Simulation summary

At the HSE06 level, Sc2CoSiGe (#12) shows a calculated bandgap of 0.00 eV.
At the GW (G0W0@HSE06) level, InGa5BP7 (#160) shows a calculated bandgap of 0.99 eV.
At the r2SCAN level, PdNiInSn (P4mm) (-3.6% uniaxial strain along [001]) shows a calculated bandgap of 0.00 eV.
According to HSE06, Zr3TaSe8 (R-3m) has a calculated bandgap of 0.00 eV.
At the rSCAN level, HfZr2PtAu2Al3 (#38) shows a calculated bandgap of 0.00 eV.
At the r2SCAN level, Na2SeO4 (#63) (uniaxial strain ε = -0.75% along [010]) shows a calculated bandgap of 4.23 eV.
At the rev-vdW-DF2 level, CaSbSe3 (#148) shows a calculated bandgap of 1.15 eV.
At the AM05 level, SrTi3O7 (#11) (uniaxial strain ε = -2% along [100]) shows a calculated bandgap of 2.46 eV.
At the HSE06 level, Pt5CuAl4 (#123) (with the lattice vectors of Ni5CuAl4) shows a calculated bandgap of 0.00 eV.
At the PBEsol+DMFT level, Cr2PdTe6 (#162) (uniaxial strain ε = +0.5% along [11-20]) shows a calculated bandgap of 0.00 eV.
According to HSE06+D3, ZrTeFI (Pm) has a calculated bandgap of 1.50 eV.
At the r2SCANh level, La3CuTiSe7 (#173) shows a calculated bandgap of 2.27 eV.